DFT results

According to DFT-r2SCAN, a neutral In vacancy (site 5 of 5) in In<sub>5</sub>GaP<sub>3</sub>As<sub>3</sub> (Cm) (36-atom supercell, referenced to the pure elements) (remark: doubtful) has a formation enthalpy of 4.1 eV. According to HSE06+D3(BJ), WMo<sub>3</sub>S<sub>7</sub>Te (Pm) has a calculated largest gap near E<sub>F</sub> of 1.003 eV and a calculated electronic gap between occupied and empty levels of 1.003 eV. At the DFT-HSE06 level, a neutral O vacancy (4-fold site) in CaFeGaO4 (Cmcm) (28-atom cell) shows a calculated largest gap near E<sub>F</sub> of 1.225 eV, a calculated electronic gap between occupied and empty levels of 0.938 eV, a net spin magnetic moment per cell of 2 μB and a maximum local spin moment of 4.008 μB. At the DFT-r2SCAN level, Ag6Al5 (Cm) shows a cell length a of 14.82 Å, a lattice parameter b of 2.911 Å and a lattice parameter c of 8.410 Å. At the N12-SX level, hexagonal YGaO<sub>3</sub> (P6<sub>3</sub>cm) shows a calculated largest gap near E<sub>F</sub> of 5.010 eV and a calculated electronic gap between occupied and empty levels of 5.010 eV. At the DFT-PBEsol level, the (10-10) Sc<sub>4</sub>Rh<sub>2</sub>NiGa surface (R-3m) (3.9-Å-thick slab) shows a N(E) within ~0.2 eV of E<sub>F</sub> of 0.794 states/eV per atom. At the DFT (LDA) level, the (0001) Mn<sub>3</sub>Ni surface (P6<sub>3</sub>/mmc) (5.9-Å-thick slab) (remark: doubtful) shows a N(E) within ~0.2 eV of E<sub>F</sub> of 1.508 states/eV per atom, a degree of spin polarisation around E<sub>F</sub> of 5.79 % and a maximum local spin moment of 2.290 μB. At the DFT-HSE06 level, the (100) IrCo<sub>7</sub>Ni<sub>2</sub> surface (C2/m) (12.5-Å-thick slab) shows a WF of 4.4 eV. According to DFT-HSE06, Ti2AlC (R3m) has a N(E) within ~0.2 eV of E<sub>F</sub> of 0.249 states/eV per atom and a ⟨v<sub>F</sub>⟩ of 5.511 10⁵ m/s. According to DFT-r2SCAN, Hg incorporated on the In sublattice in BaAuZnIn (R3m) (1 of 8 replaced) has a N(E) within ~0.4 eV of E<sub>F</sub> of 0.610 states/eV per atom. According to vdW-DF2, Cl incorporated on the C sublattice (site 1 of 4) in Hf<sub>5</sub>ZrC<sub>4</sub>N<sub>2</sub> (P3m1) (1 of 16 replaced) (remark: doubtful: it includes the strain energy of another functional's geometry) has a substitutional energy of 3.5 eV. According to DFT-HSE06, the (010) SnGe<sub>2</sub>Se<sub>2</sub>Te surface (Cmc2<sub>1</sub>) (9.1-Å-thick slab) has a calculated E<sub>g</sub> (direct) of 1.168 eV. According to DFT-HSE06, a sheet of Ge2SeTe (Pmc21) (3 layers) (remark: doubtful: the cells may differ in a second way, such as a distortion that only some of them made, so their differences needn't come from the stated change) has a calculated E<sub>g</sub> (direct) of 0.656 eV. According to r2SCAN+D3(BJ), a sheet of HfTiS2Se2 (C2/m) (2 layers) has an electron affinity of 5.6 eV. According to DFT-r2SCAN, Cs<sub>3</sub>La<sub>3</sub>Te<sub>5</sub>S (Cm) (remark: doubtful) has a conduction-band effective mass of 0.59 m₀. According to PBEsol+SOC, the (10-11) β-uranium sesquinitride surface (8.3-Å-thick slab) has a WF of 3.2 eV.